compound	symmetry	case	method	remark	result
IGZO	P2/m, monoclinic	point defect Rh_Ga, Ga and Zn ordered in rows, charge +1, spin 1/2, about Cs symmetry, nucleus: Zn with 4 O at 1.96 to 2.06 Å, 3.42 Å from the atom with the most spin, mean of 2 alike	r²SCAN on HSE06 geometries	-	⁶⁷Zn electric quadrupole coupling e²qQ/h 18.0 MHz; site spin magnetisation (Voronoi-cell integration) 0.009 electrons
H-terminated Si0.5Ge0.5(100)-(2×1) surface with one H per dimer atom	-	etch step (*Ge)2(*SiH)GeH + HCl(g) → (*Ge)2GeHCl + *SiH2 (HCl breaking the Ge-Si dimer bond), 1.22 nm² surface cell	r²SCAN+rVV10	not checked against measurements; one random arrangement of the alloy	adsorption energy before reaction (negative if bound) -0.15 eV; E(product) − E(separated reactants) -0.71 eV
one Al atom replacing In in the vicinity of the bixbyite-type In2O3(001)/amorphous Al2O3 interface	-	6.6 Å from interface 1, on the bixbyite In2O3 side	r2SCAN	one site in one model; shallow levels aren't counted	ground-state defect charge q for εF at the valence-band maximum of In2O3 (bixbyite) 2 e; charge state of lowest formation energy with EF at the CBM of In2O3 in the bixbyite structure 0.00 e
alpha-alumina	R-3c, rhombohedral	Cl_O-H_i pair, defect charge of +2	r2SCAN	-	Bader charge on a single Al atom at 2.6 Å from the defect centre 2.52 e; Bader charge on a single Al atom at 2.7 Å from the defect centre 2.50 e; Bader charge on a single Al atom at 3.0 Å from the defect centre 2.50 e; O Bader charge averaged over 2 atoms located 3.3 Å from the center of the defect -1.69 e; Bader charge on a single O atom at 3.4 Å from the defect centre -1.69 e; Bader charge on a single Al atom at 3.5 Å from the defect centre 2.49 e
(-111) surface of monoclinic HfO2, bare at first, after ligand exchange of 5.3 O per nm² at a ratio of 2 F per O	-	1.31 nm² surface cell	r²SCAN+rVV10	from a provisional projection	initial mean ICOHP of intact Hf–O backbonds, surface Hf later bonded to 2 added F -4.68 eV; mean ICOHP of the intact Hf–O back bonds after modification, for surface Hf bonded to 2 added F -4.53 eV
Σ3 (44-5)/(-2-27) [1-10] asymmetric tilt GB in bcc W	-	-	r2SCAN	-	largest interstitial void radius, measured to the nearest nucleus 2.12 angstrom
molybdenum disilicide	I4/mmm, tetragonal	Ta impurity, chemical-potential range limited by precipitation of the pure elements or by vacancies forming spontaneously, without other compounds as competing phases	RPBE on r²SCAN geometries	not checked against measurements; may not be converged with the cell's size; this route is in doubt	activation energy for interstitial diffusion at equilibrium under Mo-rich conditions, referenced to the most stable site 8.21 eV; activation energy for interstitial diffusion at equilibrium under Si-rich conditions, referenced to the most stable site 9.59 eV
surface reaction SiHCH3* → SiCH3* + H* on the Ni-terminated δ-Ni2Si(100) surface (axes b < a < c)	-	-	rev-vdW-DF2	-	dTS(Si-H), breaking bond 2.33 angstrom; TS imaginary mode frequency with a frozen slab (absolute value) 513 cm⁻¹; net charge on the adsorbate at the saddle point (Bader partitioning) 0.41 e; E_ZPE(TS) − E_ZPE(IS) -0.07 eV
TiCl adsorbate on Al-terminated γ-TiAl (110)	-	-	r²SCAN+rVV10//rev-vdW-DF2	the same calculation in rev-vdW-DF2 missed its lab check; the energy of spin polarization is rev-vdW-DF2's; the slab's lower magnetic state isn't used	formation energy referenced to solid Ti and gas-phase HCl and H2 -1.76 eV
β-Si3N4(0001) with surface group densities of 6.0 nm⁻² for NH2 and 6.0 nm⁻² for NH	-	etch step (*N)2(*NH)Hf(NH2) + HF(g) + H2O(g) → (*N)2(*NH)HfF + H2O(g) + NH3(g) (HF replacing NH2, with H2O as the proton's relay; Hf in place of the reacting Si atom; the site also has a dative bond to *NH), 1.50 nm² surface cell	RPBE//r²SCAN+rVV10	r2SCAN+rVV10 missed its lab check on barriers; a barrierless path may exist; a higher saddle may lie on the way; the saddle covers only a later part of the step; the saddle covers only part of the step; the saddle may be that of another motion	transition-state energy relative to the adsorbed products 0.35 eV
hydrogen-terminated germanium (110) with one Ge-H bond per top-layer atom	-	etch step (*Ge)(*GeH)2GeF + HF(g) → (*Ge)(*GeH)GeF2 + *GeH2 (HF breaking the Ge-Ge chain bond), 1.36 nm² surface cell	r²SCAN+rVV10	this method missed its lab check on barriers	E(TS) − E(adsorbed reactants) 1.99 eV; energy of the transition state with respect to the infinitely separated reactants 1.54 eV; reverse activation energy 1.18 eV
anatase TiO2 supercell of 8 formula units with 4 Al and 4 Sb substituting for Ti	-	lowest-energy configuration found, relaxed to zero stress, space group P2/c, parent anatase axes with a ≤ b, single domain at 0 K and constant strain	PBEsol	the same calculation in r2SCAN+rVV10 missed its lab check	ΔD/(ε0 ΔE) along b between E = ±1 MV/cm 9.79; induced polarisation along the b axis at 1 MV/cm 0.78 μC cm⁻²; stored energy density ∫E dP from 0 to 1 MV/cm along b 0.39 J/cm³
amorphous 3:1:2 indium-gallium-zinc oxide	-	In atom (bonded to 6 O; 2.63 Å from the defect) at an O vacancy (charge +2; the missing O was bonded to 3 In and 1 Zn; nearest metals Zn at 1.9 Å, In at 2.3 Å, In at 2.4 Å, In at 2.6 Å and In at 3.4 Å)	r2SCAN	such values missed their lab check, which had only other elements; a learned potential made the glass; includes a lasting rearrangement of the glass	¹¹⁵In C_Q 77 MHz; asymmetry ηQ of the quadrupole coupling tensor 0.63
Al replacing Si at the (114)[1-10] STGB in C11b WSi2	-	area per solute atom of 0.82 nm²	PBEsol	not checked against measurements	Rice-Wang ΔW_sep per solute, most favorable free-surface site on either side of the fracture (< 0 embrittling) 0.04 eV
reaction Ni(Cp)* → Ni(cyclo[CCHCHCHCH])* + H* on Al/Ni-terminated NiAl(110) precovered with 1.8 Ni(Cp) per nm²	-	surface cell area 1.64 nm²	rev-vdW-DF2	this method missed its lab check on clean surfaces' barriers; the clean surface's cell may differ in width	ΔEa,app (covered − clean), with gas-phase reference states 0.02 eV
Br⁺ fragment ion production via e⁻ + TeO2Br → TeO2 + Br⁺ + 2e⁻ in the gas phase	-	-	PBE0-D3(BJ)//ωB97X-D3(BJ)	not checked against measurements	thermodynamic threshold energy at 0 K 12.75 eV
amorphous 2:1:2 indium-gallium-zinc oxide	-	interstitial H (charge 0; as H on metal; nearest metals Zn at 1.7 Å, Ga at 3.0 Å, Zn at 3.4 Å, In at 3.4 Å and In at 3.5 Å)	LAK on r²SCAN geometries	not checked against measurements; a learned potential made the glass; the structure isn't a minimum in HSE06; this form is never the stable one in HSE06	rms width of the whole ESR spectrum from In, Ga and H hyperfine coupling 17.4 mT; RMS field spread σB of the whole In, Ga and H EPR hyperfine pattern about its center of gravity (largest single-nucleus contribution excluded) 5.9 mT; spin PR (fraction of the ~160-atom supercell) 0.037
the aqueous oxidation of the Ge-H bond of Ge(SiH3)2F-H (a cluster model of SiGe) by H2O2	-	3 further explicit waters, etchant at 1 mol/L, an alternative to the lowest path found, one-step oxidation	ωB97M-V/SMD//B3LYP-D4	this method missed its lab check; probably too high, as this functional overestimates saddles with a long O-O bond; ωB97M-V's barriers for Ge and SiGe are far above those from measured etch rates	ΔG‡(25 °C, largest rise from reactants or any earlier minimum) 162.3 kJ/mol
unsupported w-ZnO(11-20) film (P6_3mc, 10 cation layers)	-	H2O adsorbed on both faces, 1 per 29 Å² on each	r²SCAN+rVV10	not checked against measurements	⟨M–O⟩ bond length of 3-coordinated surface O atoms 1.93 angstrom; mean net Bader charge of surface O coordinated to 3 metal atoms -1.25 e; average M–H2O bond length for surface H2O coordinated to 1 cation 2.05 angstrom; average Bader charge of surface H2O bonded to 1 cation 0.03 e
wurtzite CoO(0001) with 5.7 bridging OH per nm² (a model of cobalt's native oxide)	-	reaction [C4H9S]* + MoCl5 → Cl* + [C4H9S]MoCl4 at a full inhibitor layer of butanethiol (bound by BuSH + OH* → C4H9S* + H2O; 5.7 per nm²), less one molecule per cell,, 1.40 nm² cell, gas at 10 Pa	transition-state theory on rev-vdW-DF2//r²SCAN+rVV10	not checked against measurements; in the adsorbed product the ligand only bridges to the surface; its electronic state is in doubt; other bonds change too; this method nearly closes the oxide's gap; with estimated vibrations	EA (Arrhenius) for volatile product desorption at 400 °C 0.92 eV; 400 °C desorption rate constant of the gaseous product, as log10(k/s⁻¹) 12.4
the reaction Rh(cod)(Cp)* → Rh(cyclo[CH2CH2CHCHCH2CHCHCH])(Cp)* + H* on Rh(111) precovered with 5.1 H per nm²	-	1.57 nm² cell, cod: 1,5-cyclooctadiene	harmonic transition-state theory on optB88-vdW//rev-vdW-DF2	the same calculation in rev-vdW-DF2 missed its lab check on clean surfaces' barriers; may be too fast, as any rise to the separated fragments isn't counted	base-10 logarithm of the forward reaction rate constant in s⁻¹ at 200 °C 6.9; base-10 logarithm of the forward reaction rate constant in s⁻¹ at 300 °C 8.0; base-10 logarithm of the forward reaction rate constant in s⁻¹ at 400 °C 8.9
isolated neutral Ag–Re atom pair	-	lowest-lying state found, measured from the free-atom dissociation limit	scalar-relativistic MP2	not checked against measurements; lacks spin-orbit coupling, which matters here	interaction energy at a separation of 1.1 Å 161.2 eV; interaction energy at a separation of 1.2 Å 102.6 eV; interaction energy at a separation of 1.3 Å 66.02 eV; interaction energy at a separation of 1.4 Å 43.08 eV; interaction energy at a separation of 1.5 Å 28.33 eV; interaction energy at a separation of 1.6 Å 18.66 eV
wurtzite AlN co-doped with Zn (16.7% of cation sites) and Ti (16.7% of cation sites)	-	(0001) layer biaxially strained by -1%, one Al32Zn8Ti8N48 quasirandom cell, no configurational averaging	r²SCAN+rVV10	not checked against measurements	unit-cell edge length a 3.132 angstrom; c 5.069 angstrom
CH3CH(ads) → CH3(ads) + CH(ads) on PtSi(011) with Si termination, axes b < a < c	-	-	harmonic transition-state theory on r²SCAN+rVV10//rev-vdW-DF2	the same calculation in rev-vdW-DF2 missed its lab check on barriers	base-10 logarithm of the forward reaction rate constant in s⁻¹ at 200 °C -11.2; base-10 logarithm of the forward reaction rate constant in s⁻¹ at 300 °C -7.0; base-10 logarithm of the forward reaction rate constant in s⁻¹ at 400 °C -4.0
H3O⁺-mediated Ta–O bond hydrolysis in TaO(OH)2–OTaO(OH)2 (Ta2O5 cluster model) in aqueous solution	-	hydrolysis in 1 M etchant with 6 extra explicit solvent waters	LC-ωPBE-D3(BJ)/SMD//B3LYP-D4	this method missed its lab check; includes the metal's uptake of water; the metal may hold too few waters; forms with a further bridge, which can be much lower, were left out	G(reactant complex) − G(separated reactants) at 25 °C -113.8 kJ/mol; relative Gibbs free energy of the Ta–O cleavage TS at 25 °C (separated reactants = 0) -9.8 kJ/mol; Gibbs energy ΔG of the post-reactive complex relative to the reactants at infinite separation (25 °C) -64.6 kJ/mol
Hf0.5Zr0.5O2:Cr (Pca2₁, 18.8% cation-site substitution, 4.69% of O sites vacant for charge balance)	-	fully relaxed, single Hf13Zr13Cr6O61 SQS	LDA	not checked against measurements; uncertain, as one strain is very soft	arithmetic mean of the Voigt and Reuss bulk moduli 177 GPa; Hill average of the shear modulus, μH 84 GPa
*MoOI2 → *MoI2 + *O over Mo(111)	-	-	r²SCAN+rVV10//rev-vdW-DF2	this method puts whole depositions too far uphill; a bond is so stretched that an adsorbate may be little more than its pieces	reaction energy for separately adsorbed reactants and products 0.08 eV
h-BN	P63/mmc	Ni on B's site	DD-RSH-CAM	this method missed its lab check on levels	zero-phonon line for electron capture in charge state 0 3.88 eV; lattice relaxation energy for electron capture by the 0 charge state 0.55 eV; average phonon energy for electron capture in charge state 0 124 meV; classical energy barrier to non-radiative electron capture by the defect in charge state 0 5.03 eV; peak photon energy emitted if electron capture by the 0 charge state is radiative 3.33 eV; emission bandwidth at 300 K for electron capture by a center of charge 0 0.62 eV
bare (111)-oriented copper surface	-	F atom (bonded to Mo; F-Mo 1.83 Å; one of 2 alike) of intact adsorbed MoF6, θ = 1.14 nm⁻²	PBEsol ΔSCF on r²SCAN+rVV10 geometries	not checked against measurements; a charge-transfer final state, so the main line may lie higher	BE(F 1s) + Φ(adsorbate-free surface) − BE(F 1s, F bonded to Mo in MoF6 gas) -4.46 eV
nickel disilicide	Fm-3m, cubic	randomly distributed Si vacancies, 4% of Si sites, equivalent to 2.9 per 100 total lattice sites	r²SCAN on PBEsol geometries	-	density of states at the Fermi level 0.22 states/(eV atom)
bixbyite In2O3	Ia-3	N on O's site next to N on O's site, in its lowest form at each charge	HSE06	the supercell may bias an open shell's anisotropy; not checked against measurements	lowest principal elastic dipole moment at charge +1 and EF = Ev (positive sign: defect expands the lattice) -1.7 eV; middle principal elastic dipole moment at charge +1, Fermi level at VBM (sign convention: positive expands the crystal) 5.2 eV; largest eigenvalue of the defect force-dipole tensor at charge +1, with the Fermi level at the valence band edge (positive when the defect expands the lattice) 9.1 eV
amorphous InGaZnO4 with an amorphous SiO2 overlayer (model #2)	-	added F atom (bonded to 2 Zn at 1.95 to 2.02 Å and 1 In at 2.36 Å; 1.0 Å into the amorphous InGaZnO4 from the interface) at an O vacancy with added 2 F (charge 0; 1.5 Å into the amorphous InGaZnO4 from the interface) in a stack	PBEsol ΔSCF on HSE06 geometries	atoms' shifts narrowly missed their lab check; one small model of the interface; includes a wider rearrangement of the stack	EB(F 1s) with respect to the VBM of a-InGaZnO4, calibrated with a single experimental peak 683.78 eV